DFT results

substrate-free ultrathin film of anatase-type TiO2 (parent space group I41/amd, (101) orientation, 6 cation layers), 2×1 cell, bare, doped with 1 Hf for Ti per 39 Å² cell, dopants in the second cation layer by LDA on r2SCAN+rVV10 geometries (remark: the same calculation in r2SCAN+rVV10 missed its lab check) => segregation energy from the film's middle (negative if favorable) -0.046 eV per Hf
vacuum-separated ZrO2 (001) slab containing 6 cation layers and constructed from the monoclinic structure (space group P21/c), 2×1 cell, bare, doped with 1 Hf for Zr per 54 Å² cell, dopants in the outermost cation layer by r2SCAN+rVV10 (remark: this method missed its lab check) => segregation energy from the film's middle (negative if favorable) 0.070 eV per Hf